Simulation summary

formula & theory & remark & activation barrier relative to the adsorbed reactant [eV] \\
\hline
dissociation of adsorbed CH$_2$C(O)CHC(CH)O into adsorbed CH$_2$C(O)CHC(C)O and H on Mo(321) & RPBE//rev-vdW-DF2 & - & 0.32 \\
reaction RuCp(CO)2* → RuCp(CO)* + CO* on Ru(0001) & optB88-vdW//rev-vdW-DF2 & the same calculation in rev-vdW-DF2 missed its lab check & 0.20 \\